Calculated properties

At the PBEsol level, N diffusion along the coincidence interface of Ru(0001) with β-Si3N4(0001) (coincidence-site match of 25:3 surface cells, θ = 30°, Si$_3$N$_4$ strain 2.6%, 2.6%) (remark: the same calculation in r2SCAN missed its lab check; an idealized interface) shows a migration barrier of the interstitial N (along [2-1-10]) of 2.19 eV and a migration barrier of the interstitial N (along [01-10]) of 2.19 eV.
At the r²SCAN+rVV10 level, the band of the N-H stretch of hydrogen-bonded NH2 bonded to Ga (one mode per cell) at the reacting site after the step N-H* + HfCl4 → N-HfCl3* + HCl on GaN(10-10), with one NH2 on each top Ga and one H on each top N (1.0 nm² cell) (remark: the product may have lower forms) shows a harmonic wavenumber of 3280 cm-1 and a harmonic wavenumber with D in place of H of 2385 cm-1.
According to r²SCAN+rVV10, one H2O molecule in vitreous In$_2$O$_3$ (static geometry at the minimum-energy site of one simulation cell, centre 2.3 Å from the closest atom of the guest-free glass, closest contact H···O = 1.50 Å) (remark: a learned potential made the glass; for the intact gas, which may also react with the glass; the energy may include a settling of the glass) has a harmonic wavenumber of the guest with the glass held still (highest mode) of 2960 cm-1, a harmonic wavenumber of the guest with the glass held still (2nd highest mode) of 2390 cm-1, a harmonic wavenumber of the guest with the glass held still (3rd highest mode) of 1660 cm-1, a harmonic wavenumber of the guest with the glass held still (4th highest mode) of 1080 cm-1, a harmonic wavenumber of the guest with the glass held still (5th highest mode) of 1000 cm-1 and a harmonic wavenumber of the guest with the glass held still (6th highest mode) of 820 cm-1.
According to PBEsol ΔSCF on r²SCAN+rVV10 geometries, a surface Ru atom (bonded to 9 Ru, and to 2 C and Cr of the adsorbate; 0.2 Å above the adsorbate-free surface's top heavy atom; one of 3 alike) beside intact adsorbed Cr(CO)6 on clean Ru(0001) surface (adsorption density 0.99 nm⁻²) (remark: its lab check passed, but had no case like this; at best metastable, as a reacted form is lower) has a core-level Ru 3d5/2 binding energy (from the Fermi level, calibrated to one measured line) of 279.75 eV and a core-level Ru 3d5/2 binding-energy shift (relative to the substrate's own line) of -0.25 eV.
According to transition-state theory on r²SCAN+rVV10, the reaction Ta-N + H2 → Ta-H + H-N of one molecule with one Ta-N bond in vitreous Ta$_3$N$_5$ (single site chosen for a low-energy TS and product: bond length 2.2 Å, Ta under attack bound to 6 N, departing N bound to 3 Ta with angles of 94° and 172° to that bond) (remark: not checked against measurements; a learned potential made the glass; the search is unsure in glasses with a metal; the attacked bond doesn't fully break; no tunnelling or back reaction) has a log10 of the rate constant in s⁻¹ (once the molecule is beside the bond, 400 °C) of 11.0, a log10 of the rate per bond in s⁻¹ (in equilibrium with the gas at 1 bar, 400 °C) of 0.6, a log10 of the rate constant in s⁻¹ (once the molecule is beside the bond, 900 °C) of 11.6 and a log10 of the rate per bond in s⁻¹ (in equilibrium with the gas at 1 bar, 900 °C) of 3.1.
At the DD-PBE0 on HSE06 geometries level, the carbon-tungsten pair (CO–WHf) in m-HfO$_2$ (charge -1, spin 1/2, on the O site with 4 Hf at a mean 2.20 Å, about C1 symmetry, nucleus: Hf with 6 O at 2.06 to 2.24 Å and 1 C at 2.29 Å, 3.53 Å from the atom with the most spin) shows a net spin on the atom (in its Voronoi cell) of -0.007 electrons.
At the r²SCAN on HSE06 geometries level, a complex of carbon-site fluorine and silicon-site vanadium in 4H-CSi (4H stacking, Q = 0 e, electron spin 1, lattice positions Si (hexagonal) and C (quasi-cubic), symmetry ≈ Cs) shows a net spin on all the C atoms of -0.01 electrons, a net spin on all the F atoms of 0.05 electrons, a net spin on all the Si atoms of 0.16 electrons and a net spin on all the V atoms of 1.81 electrons.
At the r²SCAN with half a core hole level, an O atom (neighbours Ga at 1.88 Å (which has 4 O), Zn at 2.06 Å (4 O), In at 2.15 Å (6 O), In at 2.44 Å (6 O)) in amorphous phase of In-Ga-Zn-O with 1:1:2 cation stoichiometry (pristine structure from quench run 5, 1 eV line broadening, absolute energy scale set by the measured peak of ZnO) (remark: not checked against measurements; a learned potential made the glass) shows a peak cross-section of the O K-edge absorption (1st of 3 peaks) of 1.17 Mb, a peak cross-section of the O K-edge absorption (2nd of 3 peaks) of 1.15 Mb and a peak cross-section of the O K-edge absorption (3rd of 3 peaks) of 0.46 Mb.
According to HSE06 on r²SCAN geometries, an H atom (neighbours Ga at 1.56 Å (which has 3 O), In at 2.30 Å (5 O); nearest O at 2.67 and 2.69 Å) at an O vacancy holding one H (charge -1; as H on metal; the missing O was bonded to 2 In and 2 Ga; nearest metals Ga at 1.8 Å, In at 2.3 Å, In at 2.6 Å, Ga at 3.4 Å and Ga at 3.5 Å) in non-crystalline In-Ga oxide of metal composition In:Ga = 3:1 (remark: such values missed their lab check, which had only other elements; a learned potential made the glass; the structure isn't a minimum in HSE06; it may ionize in a larger cell; metals trap two of the electrons, and in HSE06 such forms are almost never as stable as charge +1; includes a lasting rearrangement of the glass) has a quadrupole coupling C_Q of ²H of 0.081 MHz and a field-gradient asymmetry η of 0.16.
According to a mean-field microkinetic model on r²SCAN+rVV10//rev-vdW-DF2 (worse than guessing on published processes), thermal-mode ALD Pt on Pt(111) (precursor: Pt(CH$_2$CHCH$_2$)$_2$, co-reactant: HCHO) (doses: 10 Pa for 2 s then 100 Pa for 10 s, with 5 s purges) (remark: this model missed its lab check; the precursor already loosens a ligand as it lands; the model has no sink for the precursor's carbon, so any that stays limits growth; no growth of Pt, with solid C favoured; that may be false, as this functional puts deposition too far uphill; a gap in growth may be false, as a full layer can jam in the model) has a net Pt growth per cycle (300 °C) of 0.0063 atoms/nm².
According to HSE06-D3//r²SCAN+rVV10, octafluorocyclobutane adsorbed on a free monolayer of WS2 (coverage 0.72 per nm², intact) (remark: not checked against measurements) has an adsorption energy (negative if bound) of -0.34 eV.
According to optB86b-vdW on r²SCAN geometries, Ti migration by the interstitial mechanism in MoC in P-6m2 (remark: not checked against measurements) has a migration barrier (within the (001) plane) of 2.02 eV, a migration barrier (in all three dimensions) of 2.70 eV, a solution energy at the highest saddle (against bulk Ti) of 8.97 eV, an energy of the true interstitial above the lowest form, where it takes a host atom's site of 0.00 eV and a migration barrier as a true interstitial, never resting on a host atom's site of 2.02 eV.
At the harmonic transition-state theory on r²SCAN+rVV10//rev-vdW-DF2 level, the reaction Al(CH3)(Cp)* → Al(CH3)* + (Cp)* on Al-terminated Ni2Al3(10-11) (remark: the same calculation in rev-vdW-DF2 missed its lab check on barriers) shows a log10 of the forward rate constant in s⁻¹ (200 °C) of 9.5, a log10 of the forward rate constant in s⁻¹ (300 °C) of 10.2, a log10 of the forward rate constant in s⁻¹ (400 °C) of 10.7 and a log10 of the backward rate constant in s⁻¹ (300 °C, per site at unit coverages) of 1.5.
According to r²SCAN with a full core hole, an O atom (of a hydroxyl; neighbours Zn at 1.98 Å (which has 4 O), In at 2.15 Å (5 O), In at 2.49 Å (6 O); H at 1.020 Å; 1.02 Å from the defect) at interstitial H (charge +1; as a hydroxyl; nearest metals Zn at 2.3 Å, Ga at 2.5 Å, In at 2.6 Å, Zn at 2.8 Å and In at 2.9 Å) in amorphous InGaZnO4 of low density (5.53 g/cm³) (1 eV broadening, energy scale calibrated to ZnO's measured peak) (remark: such values missed their lab check; a learned potential made the glass) has an onset of the O K-edge absorption (where the cross-section reaches 0.25 Mb) of 533.24 eV, a centroid of the O K-edge absorption (over 528 to 548 eV) of 539.52 eV, a peak energy of the O K-edge absorption (1st of 3 peaks) of 534.6 eV, a peak energy of the O K-edge absorption (2nd of 3 peaks) of 536.8 eV and a peak energy of the O K-edge absorption (3rd of 3 peaks) of 540.0 eV.
According to rev-vdW-DF2//r²SCAN+rVV10, the reaction Sn-O-H* + Ti(OMe)4 → Sn-O-Ti(OMe)3* + MeOH (next cycle's ligand exchange; following O-H* + SnCl4 → O-SnCl3* + HCl and then O-SnCl3* + H2O → O-SnCl2(OH)* + HCl and then O-SnCl2(OH)* + H2O → O-SnCl(OH)2* + HCl and then O-SnCl(OH)2* + H2O → O-Sn(OH)3* + HCl; the grafted Sn is bonded to one O and one OH of the surface) on α-cristobalite SiO$_2$(101) with a single-silanol density of 4.9 nm⁻² (simulation cell of area 1.63 nm²) (remark: not checked against measurements; the starting surface has a lower form) has an adsorption energy before reaction (negative if bound) of -1.81 eV and a reaction energy (from the separated reactants to the separated products, at the best site found) of -0.71 eV.
According to rev-vdW-DF2, the reaction Ti(CH$_3$)Cl$_3$* + H* → TiCl$_3$* + CH$_4$* on Si-terminated C54-TiSi$_2$(111) precovered with 17.6 H per nm² (A = 1.36 nm²) (remark: the layer has a lower arrangement that the search missed; the barrier may be far too high, as the path may not begin at the reactant's lowest pose; the surface itself rearranges; the layer rearranges into a higher form than its reference, and a lower one may exist; the search may have missed a lower arrangement of the layer; may include a further rebuilding of the surface) has a Ti-C distance in the transition state (breaking bond) of 2.27 Å, a C-H distance in the transition state (forming bond) of 1.57 Å, a magnitude of the transition state's imaginary frequency (rigid slab) of 988 cm-1, a net Bader charge on the adsorbate in the transition state of -0.75 e and a zero-point correction to the forward barrier of -0.06 eV.
According to r²SCAN + T-matrix and Boltzmann transport, gallium-site iron (FeGa) in GaSb (defect charge -1, spin moment 4 μ$_B$, concentration 1·10²⁰ cm⁻³, neglecting scattering by free electrons and holes) (remark: this method missed its lab check on dopants that give free carriers; leaves out scattering by the defect's spin or reorientation) has a lattice thermal conductivity at 300 K (with only the defect's mass change) of 35.8 W/(m K).
According to DD-r²SCAN, the vacancy-vacancy pair (VO–VO) in HfO$_4$Zr in Pc (on the O site with 2 Hf + 2 Zr neighbours at a mean 2.19 Å and the O site with 2 Hf + 2 Zr neighbours at a mean 2.19 Å, net spin 1 μB at charge +1 and 0 μB at charge 0, metastable configuration at charge +1) (remark: such barriers missed their lab check, and real ones can be far lower) has a classical capture barrier from the configuration-coordinate curves (electron capture at charge +1) of 0.49 eV and a Marcus capture barrier (electron capture at charge +1) of 0.48 eV.
At the r²SCAN level, interstitial O near the a-Al$_2$O$_3$/a-In$_3$GaZn$_2$O$_8$ interface (d = 5.0 Å from interface 2 into a-Al$_2$O$_3$, first shell: 2 Al / 1 O (charge 0), 3 Al (charge -2)) (remark: one site in one model; its depth differs with its charge; the same calculation in HSE06 missed its lab check) shows an effective correlation energy U (charge -1) of -0.43 eV.
At the ωB97M-V/SMD//B3LYP-D4 level, NH$_2$OH + SiH(OH)$_2$(SiH$_3$) → Si(OH)$_2$(ONH$_2$)(SiH$_3$) + H$_2$ (in water) (undissociated species, c = 1 mol/L, pure H2O as implicit solvent only) (remark: checked against only a few measurements) shows a Gibbs energy of reaction at 25 °C of -79.6 kJ/mol and an electronic energy of reaction of -79.9 kJ/mol.
According to HSE06 (partly with r²SCAN force constants) + T-matrix and Boltzmann transport, a chlorine interstitial (Cl$_\text{i}$) in AsGa (+1 charge state, 1 × 10²⁰ defects per cm³, excluding phonon scattering by free carriers) (remark: the same calculation in r2SCAN missed its lab check on dopants that give free carriers; the defect's scattering is probably a little low; from a small supercell, whose images affect the defect strongly; rough, as an atom is too loosely held to be harmonic) has a lattice thermal conductivity at 200 K of 33.4 W/(m K), a lattice thermal conductivity at 400 K of 19.6 W/(m K) and a lattice thermal conductivity at 600 K of 13.9 W/(m K).
At the RPBE//rev-vdW-DF2 level, the reaction Al(CH3)2Cl* → Al(CH3)Cl* + CH3* on Al-terminated γ-TiAl(110) precovered with 4.4 N(CH3)2 per nm² (A = 1.37 nm²) (remark: the reactant is unbound in this method, so this means little) shows an activation barrier from the adsorbed reactant of 2.65 eV.
According to HSE06 ΔSCF on r²SCAN+rVV10 geometries, a C atom (in C5H7O2, which has no bond to the surface; bonded to O and 2 C; one of 2 alike) of reacted acetylacetone (enol) (split into C5H7O2 (with no bond to the surface) and H (on O)) on MgO(111) (hydroxylated, bridging OH: 13.1 nm⁻²) (adsorption density 1.09 nm⁻²) (remark: other products may be lower; less sure, as electrons probably drifted into a level that the hole pulls down) has a core-level C 1s binding energy (from the vacuum level of the adsorbate-free surface, calibrated to one measured line) of 290.35 eV.
According to LAK ΔSCF on r²SCAN geometries, a Zn atom (neighbours O at 2.00, 2.02 and 2.08 Å; H at 1.67 Å; nearest metal Zn at 2.58 Å; 1.67 Å from the defect) at an O vacancy holding one H (charge -1; as H on metal; the missing O was bonded to 4 Zn; nearest metals Zn at 1.7 Å, Zn at 1.8 Å, Zn at 1.9 Å, Zn at 2.1 Å and Zn at 3.2 Å) in non-crystalline In-Zn oxide of metal composition In:Zn = 1:5 (remark: not checked against measurements; a learned potential made the glass; it may ionize in a larger cell; metals trap two of the electrons, and in HSE06 such forms are almost never as stable as charge +1; without the cell's charged background, about 0.2 eV higher per unit of positive charge) has a core-level Zn 2p binding-energy shift (relative to its element's mean in the defect-free film) of -0.14 eV.